Simulation summary

Crystal & Space group & Theory & Remark & Result \\
\hline
Sr3Nb2SnO9 & P4/mmm & MACE-MPA-0 (machine-learned potential) & - & E_f -2.72 eV/atom \\
AgSi4 & Fmmm & PET-OMAD-S (machine-learned potential) & - & cell volume per atom 17.4 Å^3/atom \\
La2FeCoSi2 & P-4m2 & DFT-PBE & doubtful: it includes the strain energy of another functional's geometry & E_f -0.64 eV/atom \\
NiZrF6 & Fm-3m & MACE-MPA-0 (machine-learned potential) & - & bulk modulus 84 GPa \\